Computed values

Sn on Ti's site in amorphous Ti42C17N41, mean over sites by r²SCAN (remark: not checked against measurements; a learned potential made the glass; some hops differ from the host atom's; sites were chosen for an easy hop of the host's atom) => solute–vacancy binding energy for an adjacent Ti vacancy (positive = attraction) 0.49 eV
K atom occupying an Ti site in amorphous Ti₄₂Si₈N₅₀, mean over sites by PBEsol on r²SCAN geometries (remark: not checked against measurements; a learned potential made the glass; some hops differ from the host atom's; only 1 site gave a value; sites were chosen for an easy hop of the host's atom) => solute–vacancy binding energy for an adjacent Ti vacancy (positive = attraction) 0.55 eV
Na atom occupying an Ti site in amorphous Ti₄₂C₁₇N₄₁, mean over sites by r²SCAN (remark: not checked against measurements; a learned potential made the glass; only 1 site gave a value; sites were chosen for an easy hop of the host's atom) => solute–vacancy binding energy for an adjacent Ti vacancy (positive = attraction) -0.23 eV
Ir on Ti's site in amorphous TiSi, mean over sites by RPBE on r²SCAN geometries (remark: not checked against measurements; a learned potential made the glass; some hops differ from the host atom's; sites were chosen for an easy hop of the host's atom) => solute–vacancy binding energy for an adjacent Ti vacancy (positive = attraction) -0.38 eV, vacancy-mechanism activation energy referenced to Ti self-diffusion, ΔE_m − E_b with E_b positive for attraction 0.17 eV